Simulation summary

Calculations on a Mo_{i} center in Mo3Si (space group #223) with r²SCAN (remark: not checked against measurements; its lowest form is Mo on Si's site plus Si interstitial) yield a migration volume of 0.0 Å³ and a Vineyard attempt frequency of 1.9 THz.